CdAl₄Sb₄S (R3m, no. 160) was studied in r2SCAN and r2SCAN+rVV10, where its n_o equals 3.034 and its n (E ∥ c) equals 3.025. Within r2SCAN and r2SCAN+rVV10, ZnGaAlTeSe₃ (P1, no. 1) is found to have an index of refraction (polarization at polar angle 81° from z, azimuth −43° from x) of 2.569, an index of refraction (polarization at polar angle 58° from z, azimuth 52° from x) of 2.594 and an index of refraction (polarization at polar angle 33° from z, azimuth −147° from x) of 2.621.